Calculated properties

fcc Cu Σ11 (113)[1-10] symmetric tilt grain boundary containing Si solute, one solute atom per 0.85 nm²
functional: RPBE
remark: only its sign in r2SCAN was checked against measurements
Rice-Wang change in work of separation per solute atom, solute at its most stable site on either fracture surface (negative if embrittling): -0.25 eV